First-principles data

Q: What does r2SCAN + T-matrix and Boltzmann transport give for a Zn substitutional on B in c-boron nitride (charge +1, 2 unpaired electrons, no free-carrier scattering, 1e20 defects/cm³) (remark: this method missed its lab check on dopants that give free carriers; the defect's scattering is probably a little low; leaves out scattering by the defect's spin or reorientation; rough, as its spin state depends on the k-points; sensitive to a small gap between the defect's levels)?
A: The mean phonon-defect scattering rate τ⁻¹ at 3 THz from the force-constant perturbation VK alone is 0.38 ns⁻¹, the mean phonon-defect scattering rate τ⁻¹ at 4 THz from the force-constant perturbation VK alone is 1.3 ns⁻¹, the mean phonon-defect scattering rate τ⁻¹ at 6 THz from the force-constant perturbation VK alone is 8.0 ns⁻¹, the mean phonon-defect scattering rate τ⁻¹ at 8 THz from the force-constant perturbation VK alone is 33 ns⁻¹, the mean phonon-defect scattering rate τ⁻¹ at 12 THz from the force-constant perturbation VK alone is 200 ns⁻¹ and the mean phonon-defect scattering rate τ⁻¹ at 16 THz from the force-constant perturbation VK alone is 140 ns⁻¹.

Task: estimate the r2SCAN+rVV10//rev-vdW-DF2 result for the reaction CH3OH* → CH3O* + H* on Rh(111) precovered with 6.0 CO per nm² (1.01 nm² cell) (remark: the same calculation in rev-vdW-DF2 missed its lab check on clean surfaces' barriers; the slab's lower magnetic state isn't used).
Answer: ETS − EIS, with the adsorbed reactant as initial state 1.33 eV, reverse activation barrier from the separately adsorbed products 1.37 eV and change in transition-state energy from the clean surface, with both energies relative to the gas -0.01 eV

Q: What does transition-state theory on optB88-vdW//r2SCAN+rVV10 give for the reaction SiH4 → SiH3* + H* on bare Si(100) slab with buckled Si–Si dimers in p(2×2) periodicity (1.18 nm² supercell, gas pressure 10 Pa) (remark: r2SCAN+rVV10 missed its lab check on sticking probabilities; a lower path may exist)?
A: The Arrhenius activation energy Ea with the adsorbed state as initial state, T = 250 °C is 0.34 eV, the log10(k/s⁻¹) from the adsorbed state at 250 °C is 8.9, the lg(k_rev/s⁻¹), T = 250 °C is -6.6 and the log10 of the fraction of impinging molecules that react at 250 °C is -2.7.

Q: What does DD-PBE0 on HSE06 geometries give for the Si–vacancy complex (Si_Zn–V_Zn) in zinc monoxide (ZnO) (charge +2, spin 1, about Cs symmetry, nucleus: Zn with 4 O at 1.94 to 2.00 Å, 2.0 Å from the atom with the most spin, mean of 2 alike, the lower in isotropic coupling's size of 2 such)?
A: The eQV_zz/h (⁶⁷Zn) is 15.9 MHz and the Voronoi spin population of the atom is 0.007 electrons.

Q: What does r2SCAN+rVV10 give for the reaction 1/2 F2(g) → F(surface) on initially bare Si0.5Ge0.5(100), with buckled dimers (p(2×2)), after adsorbing 16.3 F per nm² (lateral cell area of 1.23 nm²) (remark: this method missed its lab check on metals; a rebuilt layer, which a real surface needn't reach; one random arrangement of the alloy)?
A: The mean differential reaction energy over the range from zero to this coverage is -4.36 eV and the mean reaction energy between 13.1 nm⁻² and this coverage is -4.19 eV.

Task: estimate the r2SCAN+rVV10 result for Zr-doped SrTiO3 perovskite (1 Zr replacing Ti per 4 f.u.) (pseudomorphic (001) layer, equibiaxial strain +3%, crystal symmetry P1, pseudocubic axis convention a ≤ b) (remark: not checked against measurements; for one orientation of the dopants; the cell is polar, so this may be a frozen ferroelectric's response; its symmetry isn't settled; omits the quantum motion that keeps real SrTiO3 non-polar; includes local shifts around the defects).
Answer: ionic contribution to the polarization based on formal charges 26.2 μC/cm2

Task: estimate the PBEsol ΔSCF on r2SCAN geometries result for a N dopant on a P site (N_P) in gallium monophosphide (GaP) (charge 0, atom: Ga with 1 N at 2.05 Å and 3 P at 2.40 Å, 2.1 Å from the defect) (remark: such values missed their lab check, which had only other elements).
Answer: Ga 2p core-level binding energy shift from the defect-free crystal 0.22 eV

Q: What does a collision-limit estimate on ωB97M-V//PBE0-D3(BJ) give for the gas-phase reaction [AlI3]2 → 2 AlI3 (remark: not checked against measurements)?
A: The upper bound on log10(k∞/s⁻¹) at 200 °C is 7.3, the upper bound on log10(k∞/s⁻¹) at 300 °C is 9.4 and the upper bound on log10(k∞/s⁻¹) at 400 °C is 10.9.

Q: What does r2SCAN+rVV10//rev-vdW-DF2 give for *CH3CH2CH2CH2 → *CH3CH2CHCH2 + *H over Mo(110) (remark: the same calculation in rev-vdW-DF2 missed its lab check)?
A: The ETS − EIS, with the adsorbed reactant as initial state is 0.27 eV.

Task: estimate the RPBE + defect scattering theory result for off-center F on Ti's site in Al3Ti [I4/mmm] (D022 structure) (remark: not checked against measurements).
Answer: direction-averaged residual resistivity per atomic percent in the dilute limit 43.1 μΩ cm per at.%

Task: estimate the r²SCAN result for an In atom (bonded to 5 O; 2.67 Å from the defect) at interstitial H (charge -1; as H on metal; nearest metals Zn at 1.5 Å, Zn at 1.9 Å, Zn at 2.3 Å, In at 2.7 Å and Zn at 3.3 Å) in amorphous multicomponent oxide with In, Ga and Zn cations in a mole ratio of 2:1:2 (remark: not checked against measurements; a learned potential made the glass; usually not the lowest form at this charge; includes a lasting rearrangement of the glass; without the cell's charged background, about 0.2 eV higher per unit of positive charge; with the core hole its sign may differ).
Answer: initial-state contribution to the In 1s binding energy shift from the average over In atoms in the defect-free film -0.11 eV and In 1s binding energy shift in the initial-state approximation, relative to the same atom without the defect -0.46 eV

Task: estimate the r2SCAN ΔSCF on r2SCAN+rVV10 geometries result for a surface Al atom (bonded to 6 Ni and 2 Al, and to Ga of the adsorbate; 0.2 Å above the adsorbate-free surface's top heavy atom) beside intact adsorbed GaEt3 on clean NiAl(110) (adsorbed at an areal density of 1.08/nm²) (remark: its lab check passed, but had no case like this; its calibration, in a metal, may not carry over; at best metastable, as a reacted form is lower).
Answer: Al 2p3/2 BE (vs. EF, one-point calibration to experiment) 72.81 eV